Calculated properties

- FeCoF5 [Immm, #71]: r2SCAN+U hole eff. mass (c direction) 14 mₑ
- FeCoNa2F8 [Cmmm, #65]: hybrid DFT (HSE06) calculated direct band gap 3.65 eV
- VTaO4 [C2/m, #12]: r2SCAN+U spacing between the uppermost valence band and the next one of like spin 0.01 eV
- ZrK2GeS5 [Cmc21, #36]: r2SCAN + spin-orbit coupling VB spin splitting 0.00 meV, CB spin splitting 0.00 meV